Q: What does HSE06 on r2SCAN geometries give for an O atom (bonded to 4 In; 2.39 Å from the defect) at an O vacancy holding one H (charge +1; as H on metal; the missing O was bonded to 4 In; nearest metals In at 2.2 Å, In at 2.3 Å, In at 2.5 Å, In at 2.7 Å and Zn at 2.9 Å) in a-In-Zn-O (cation ratio In:Zn = 5:1) (remark: such values missed their lab check; a learned potential made the glass)?
A: The electric quadrupole coupling constant C_Q of the O-17 nucleus is 2.52 MHz.

Q: What does HSE06 on r2SCAN geometries give for an O atom (bonded to 3 Ga; 3.94 Å from the defect) at an O vacancy (charge +2; the missing O was bonded to 3 Ga; nearest metals Ga at 1.8 Å, Ga at 2.2 Å, Ga at 2.4 Å, Ga at 2.4 Å and Ga at 3.2 Å) in non-crystalline Ga2O3 (remark: such values missed their lab check; a learned potential made the glass; includes a lasting rearrangement of the glass; the sign means little, as η is near 1)?
A: The electric quadrupole coupling constant C_Q of the O-17 nucleus is -5.01 MHz.

Q: What does HSE06 on r2SCAN geometries give for an O atom (bonded to 1 In, 1 Ga and 1 Zn; to 2 In and 1 Zn without the defect; 2.55 Å from the defect) at interstitial H (charge -1; as H on metal; nearest metals In at 1.8 Å, In at 2.0 Å, Ga at 2.7 Å, Zn at 2.7 Å and Zn at 3.0 Å) in non-crystalline InGaZnO4 (remark: such values missed their lab check; a learned potential made the glass; usually not the lowest form at this charge; includes a lasting rearrangement of the glass)?
A: The electric quadrupole coupling constant C_Q of the O-17 nucleus is 2.20 MHz.

Task: estimate the r2SCAN meta-GGA result for an O atom (bonded to 1 In and 2 Ga; 2.68 Å from the defect) at an O vacancy holding two H (charge 0; as two H on metals; the missing O was bonded to 1 In, 2 Ga and 1 Zn; nearest metals Zn at 1.9 Å, Ga at 2.0 Å, In at 2.2 Å, Ga at 3.0 Å and Ga at 3.2 Å) in amorphous InGaZnO_x (In/Ga/Zn molar ratio 1/2/1) (remark: such values missed their lab check; a learned potential made the glass; includes a lasting rearrangement of the glass).
Answer: electric quadrupole coupling constant C_Q of the O-17 nucleus 5.43 MHz and asymmetry parameter η of the electric field gradient tensor 0.68

Task: estimate the HSE06 on r2SCAN geometries result for an O atom (bonded to 3 In and 1 Zn; 2.67 Å from the defect) at an O vacancy holding two H (charge 0; as two H on metals; the missing O was bonded to 3 In and 1 Zn; nearest metals In at 1.9 Å, In at 2.5 Å, In at 2.5 Å, Zn at 2.6 Å and In at 3.6 Å) in amorphous In-Ga-Zn oxide (In:Ga:Zn = 5:1:3) (remark: such values missed their lab check; a learned potential made the glass).
Answer: electric quadrupole coupling constant C_Q of the O-17 nucleus -3.35 MHz

Task: estimate the r2SCAN meta-GGA result for an O atom (bonded to 2 In and 2 Zn; 3.15 Å from the defect) at interstitial H (charge +1; as a hydroxyl; nearest metals Zn at 2.4 Å, In at 2.7 Å, In at 2.7 Å, In at 2.7 Å and Ga at 3.4 Å) in amorphous In-Ga-Zn oxide (In:Ga:Zn = 3:1:2) (remark: such values missed their lab check; a learned potential made the glass).
Answer: electric quadrupole coupling constant C_Q of the O-17 nucleus -1.47 MHz and asymmetry parameter η of the electric field gradient tensor 0.18

Q: What does HSE06 on r2SCAN geometries give for an O atom (bonded to 1 In, 1 Ga and 2 Zn; 3.37 Å from the defect) at interstitial H (charge -1; as a hydroxyl; nearest metals In at 2.5 Å, In at 2.6 Å, In at 2.8 Å, Zn at 2.8 Å and Ga at 3.0 Å) in amorphous InGaZnO_x (In/Ga/Zn molar ratio 1/1/2) (remark: such values missed their lab check; a learned potential made the glass; metals trap two of the electrons, and in HSE06 such forms are almost never as stable as charge +1; includes a lasting rearrangement of the glass)?
A: The electric quadrupole coupling constant C_Q of the O-17 nucleus is 3.56 MHz.

Task: estimate the LAK on r2SCAN geometries result for an O atom (bonded to 1 In and 2 Zn; 3.17 Å from the defect) at interstitial H (charge -1; as H on metal; nearest metals Zn at 1.7 Å, In at 2.1 Å, Ga at 2.2 Å, In at 3.2 Å and In at 3.7 Å) in amorphous InGaZnO_x (In/Ga/Zn molar ratio 4/1/1) (remark: such values missed their lab check; a learned potential made the glass; usually not the lowest form at this charge; includes a lasting rearrangement of the glass).
Answer: electric quadrupole coupling constant C_Q of the O-17 nucleus 3.41 MHz

Task: estimate the r2SCAN with semicore states result for an O atom (bonded to 3 Ga at 1.87 to 1.88 Å) in amorphous InGaZnO_x (In/Ga/Zn molar ratio 1/3/2) (pristine, quenched model 4) (remark: such values missed their lab check; a learned potential made the glass).
Answer: electric quadrupole coupling constant C_Q of the O-17 nucleus 5.93 MHz

Q: What does HSE06 on r2SCAN geometries give for an O atom (bonded to 1 In, 1 Ga and 1 Zn; 2.60 Å from the defect) at interstitial H (charge +1; as a hydroxyl; nearest metals Ga at 2.4 Å, In at 2.7 Å, In at 2.8 Å, Ga at 2.9 Å and Zn at 3.0 Å) in amorphous InGaZnO_x (In/Ga/Zn molar ratio 2/1/1) (remark: such values missed their lab check; a learned potential made the glass)?
A: The electric quadrupole coupling constant C_Q of the O-17 nucleus is 5.96 MHz.

Task: estimate the r2SCAN meta-GGA result for an O atom (of a hydroxyl; neighbours Zn at 2.02 Å (which has 4 O), Zn at 2.14 Å (3 O), In at 2.16 Å (5 O); H at 0.984 Å; 0.98 Å from the defect) at interstitial H (charge -1; as a hydroxyl; nearest metals Ga at 2.5 Å, Zn at 2.6 Å, Zn at 2.6 Å, In at 2.6 Å and Zn at 2.7 Å) in amorphous InGaZnO_x (In/Ga/Zn molar ratio 1/1/4) (remark: such values missed their lab check; a learned potential made the glass; it may ionize in a larger cell; metals trap two of the electrons, and in HSE06 such forms are almost never as stable as charge +1).
Answer: electric quadrupole coupling constant C_Q of the O-17 nucleus -5.52 MHz and asymmetry parameter η of the electric field gradient tensor 0.61

Q: What does HSE06 on r2SCAN geometries give for an O atom (bonded to 2 Ga and 1 Zn; 3.41 Å from the defect) at an O vacancy (charge +2; the missing O was bonded to 3 Ga; nearest metals Ga at 2.2 Å, Ga at 2.2 Å, Ga at 2.8 Å, Ga at 3.3 Å and Zn at 3.4 Å) in a-Ga-Zn-O (cation ratio Ga:Zn = 2:1) (remark: such values missed their lab check; a learned potential made the glass; includes a lasting rearrangement of the glass)?
A: The electric quadrupole coupling constant C_Q of the O-17 nucleus is 6.06 MHz.